First-principles data

According to r2SCAN, ScTiN2 (R-3m) has an Im ε<sub>inter</sub> at ħω = 0.5 eV of 14, an Im ε<sub>inter</sub> at ħω = 0.75 eV of 3.7, an Im ε<sub>inter</sub> at ħω = 1 eV of 3.3, an Im ε<sub>inter</sub> at ħω = 1.25 eV of 3.9, an Im ε<sub>inter</sub> at ħω = 1.5 eV of 3.0 and an Im ε<sub>inter</sub> at ħω = 2 eV of 2.3.
At the r2SCAN level, CrZn<sub>4</sub> (I4/m) shows an Im ε<sub>inter</sub> at ħω = 3 eV of 14 and an Im ε<sub>inter</sub> at ħω = 5 eV of 6.4.
According to r2SCAN, Pd2Se (C2/c) has an Im ε<sub>inter</sub> at ħω = 0.5 eV of 69, an Im ε<sub>inter</sub> at ħω = 0.75 eV of 76, an Im ε<sub>inter</sub> at ħω = 1 eV of 54, an Im ε<sub>inter</sub> at ħω = 1.25 eV of 35, an Im ε<sub>inter</sub> at ħω = 1.5 eV of 26 and an Im ε<sub>inter</sub> at ħω = 2 eV of 18.
At the r2SCAN level, IrPt<sub>2</sub>Ge<sub>4</sub> (C2/m) shows an Im ε<sub>inter</sub> at ħω = 0.5 eV of 36, an Im ε<sub>inter</sub> at ħω = 0.75 eV of 26, an Im ε<sub>inter</sub> at ħω = 1 eV of 23, an Im ε<sub>inter</sub> at ħω = 1.25 eV of 31, an Im ε<sub>inter</sub> at ħω = 1.5 eV of 29 and an Im ε<sub>inter</sub> at ħω = 2 eV of 20.
According to r2SCAN, Nb<sub>2</sub>Pd<sub>3</sub>Cu (P4/mmm) has an Im ε<sub>inter</sub> at ħω = 0.5 eV of 90, an Im ε<sub>inter</sub> at ħω = 0.75 eV of 77, an Im ε<sub>inter</sub> at ħω = 1 eV of 50, an Im ε<sub>inter</sub> at ħω = 1.25 eV of 36, an Im ε<sub>inter</sub> at ħω = 1.5 eV of 36 and an Im ε<sub>inter</sub> at ħω = 2 eV of 22.
According to r2SCAN, Y<sub>3</sub>Pt<sub>2</sub>Au (Cmmm) has an Im ε<sub>inter</sub> at ħω = 3 eV of 6.3 and an Im ε<sub>inter</sub> at ħω = 5 eV of 12.
At the r2SCAN level, NbPd7 (I4/mmm) shows an Im ε<sub>inter</sub> at ħω = 0.5 eV of 47, an Im ε<sub>inter</sub> at ħω = 0.75 eV of 57, an Im ε<sub>inter</sub> at ħω = 1 eV of 61, an Im ε<sub>inter</sub> at ħω = 1.25 eV of 65, an Im ε<sub>inter</sub> at ħω = 1.5 eV of 53 and an Im ε<sub>inter</sub> at ħω = 2 eV of 31.
According to r2SCAN, YMg<sub>2</sub> (Fd-3m) has an Im ε<sub>inter</sub> at ħω = 3 eV of 11 and an Im ε<sub>inter</sub> at ħω = 5 eV of 6.0.
According to r2SCAN, MoCr<sub>2</sub> (Fd-3m) has an Im ε<sub>inter</sub> at ħω = 3 eV of 25 and an Im ε<sub>inter</sub> at ħω = 5 eV of 11.
According to r2SCAN, Hf<sub>2</sub>Cr<sub>3</sub>Si (P6<sub>3</sub>/mmc) has an Im ε<sub>inter</sub> at ħω = 0.5 eV of 58, an Im ε<sub>inter</sub> at ħω = 0.75 eV of 53, an Im ε<sub>inter</sub> at ħω = 1 eV of 50, an Im ε<sub>inter</sub> at ħω = 1.25 eV of 40, an Im ε<sub>inter</sub> at ħω = 1.5 eV of 35 and an Im ε<sub>inter</sub> at ħω = 2 eV of 28.
At the r2SCAN level, Mg<sub>5</sub>In<sub>6</sub> (P-1) shows an Im ε<sub>inter</sub> at ħω = 3 eV of 9.6 and an Im ε<sub>inter</sub> at ħω = 5 eV of 1.6.
At the r2SCAN level, Mg<sub>5</sub>Pt<sub>6</sub>Zn (Immm) shows an Im ε<sub>inter</sub> at ħω = 0.5 eV of 39, an Im ε<sub>inter</sub> at ħω = 0.75 eV of 22, an Im ε<sub>inter</sub> at ħω = 1 eV of 19, an Im ε<sub>inter</sub> at ħω = 1.25 eV of 18, an Im ε<sub>inter</sub> at ħω = 1.5 eV of 18 and an Im ε<sub>inter</sub> at ħω = 2 eV of 14.
At the r2SCAN level, PtZnAl<sub>4</sub> (I4<sub>1</sub>/amd) shows an Im ε<sub>inter</sub> at ħω = 3 eV of 22 and an Im ε<sub>inter</sub> at ħω = 5 eV of 5.2.
According to r2SCAN, CuZnSeS (R3m) has an Im ε<sub>inter</sub> at ħω = 3 eV of 1.0 and an Im ε<sub>inter</sub> at ħω = 5 eV of 3.5.
At the r2SCAN level, La5Rh2Pt2 (Cmce) shows an Im ε<sub>inter</sub> at ħω = 0.5 eV of 82, an Im ε<sub>inter</sub> at ħω = 0.75 eV of 65, an Im ε<sub>inter</sub> at ħω = 1 eV of 46, an Im ε<sub>inter</sub> at ħω = 1.25 eV of 36, an Im ε<sub>inter</sub> at ħω = 1.5 eV of 27 and an Im ε<sub>inter</sub> at ħω = 2 eV of 17.
According to r2SCAN, Pt<sub>2</sub>Ga<sub>2</sub>Al (P-3m1) has an Im ε<sub>inter</sub> at ħω = 3 eV of 14 and an Im ε<sub>inter</sub> at ħω = 5 eV of 7.9.